1. tetragonal Li2MgGa4Se8 in P-4, #81: r²SCAN+rVV10 B0 41 GPa
2. monoclinic BiGeTe3 in C2/m, #12: r²SCAN+rVV10 B0 23 GPa
3. orthorhombic BaHfTi3N5 in Cmcm, #63: r2SCAN meta-GGA B0 155 GPa
4. trigonal Sc9Mg3B12F2 in P31m, #157: r2SCAN meta-GGA B0 113 GPa
5. cubic Bi3Sc2Al3O12 in Ia-3d, #230: r2SCAN meta-GGA B0 156 GPa
6. Na3Pd13Si2 in P4/mmm: r2SCAN meta-GGA B0 123 GPa
7. Mg4InGa7Te16 in P-4: r2SCAN meta-GGA B0 31 GPa
8. tetragonal PdPtSe2 in P42/mmc, #131: r2SCAN meta-GGA B0 103 GPa
9. vaterite-type SmBO3 in C2/c, #15: r2SCAN meta-GGA B0 171 GPa
10. LaOCl in R-3m: r2SCAN meta-GGA B0 23 GPa
11. KLa3Te4 in R-3m: r²SCAN+rVV10 B0 39 GPa
12. monoclinic LaCuO2 in P21/m, #11: r²SCAN+U+rVV10 B0 100 GPa [observed: LaCuO2 (delafossite, rhombohedral, R-3m): bulk modulus = 154 GPa (powder, high-pressure XRD)]
13. tetragonal AcW2Si2C in P4/mmm, #123: r2SCAN meta-GGA B0 171 GPa
14. PbNiO2 in Imma: r2SCAN meta-GGA B0 115 GPa
15. Ba2SrBeO4 in P-3c1: r²SCAN+rVV10 B0 83 GPa
16. Ba20Bi3Sc8O28 in Pmmm: r2SCAN meta-GGA B0 69 GPa